Calculated properties

Compound, Case, Theory, IP [eV]
diamond cubic elemental silicon(0 0 1), "12.3 Å film, hydrogen-capped", HSE, 5.4